With DD-RSH-CAM + a hydrogenic model with r2SCAN's band mass, we obtain for a Br_O center in ZnMgO₂ [Pmc2₁] (ordered alloy, Wyckoff position 2a, neighbors: 2 Mg + 2 Zn, mean distance 1.98 Å) (remark: the host's gap may be too wide; this method missed its lab check) a (0/+) CTL above the VBM of 5.65 eV and a donor ionization energy (0/+) of 0.08 eV.
Calculations on an Ir_Zn center in wurtzite zinc oxide [P6₃mc] (lowest-energy configuration for each charge state) with HSE06 (remark: not checked against measurements) yield a relaxation volume in charge state +2 with the Fermi level at the valence band maximum of 11.5 Å³, a defect relaxation volume in charge state +2 at EF = E_CBM of 16.6 Å³, a biaxial strain coefficient of the formation energy ((001) plane, tensile strain positive) in charge state +2, Fermi energy at the valence-band maximum of -186 meV/%, a strain derivative of the defect formation energy for uniaxial stress along [100] (tensile strain positive), charge state +2, EF at the VBM, minimum over defect orientations of -73 meV/% and an upper limit over orientations of the formation energy vs. tensile strain slope, uniaxial stress along [100], charge +2, Fermi energy at the valence band edge of -12 meV/%.
Calculations on a Hf atom (bonded to 6 O at 1.95 to 2.47 Å; 2.5 Å from the defect's centre; 0.6 Å into the amorphous HfO2 from the SiO2/HfO2 interface nearest the channel's upper face) at an O vacancy (charge 0; 1.6 Å into the amorphous HfO2 from the SiO2/HfO2 interface nearest the channel's upper face) in a stack of HfO2/SiO2 on Si(001) with HSE06 ΔSCF (remark: atoms' shifts narrowly missed their lab check; one small model of the interface; atoms move off their sites; the defect has rebonded away from its first site; a final state kept from drawing electrons into an empty level; the frozen core made Hf's shifts 21% too large in test molecules) yield a ΔEB(Hf 4f) referenced to the average line position inside the a-HfO₂ layer without the defect of -0.38 eV.
With optB88-vdW//rev-vdW-DF2, we obtain for the reaction Mo(CH2CHCH2)Cp(CO)2* → Mo(CH2CHCH2)(CO)2* + (Cp)* on Mo(110) precovered with 11.4 O per nm² (1.75 nm² cell) (remark: the same calculation in rev-vdW-DF2 missed its lab check on clean surfaces' barriers; the layer rearranges into a higher form than its reference, and a lower one may exist; the layer has a lower arrangement that the search missed; a lower path may have been missed; only an estimate, as no saddle converged; DFT didn't follow the whole path) an activation energy from the adsorbed reactant of 3.11 eV.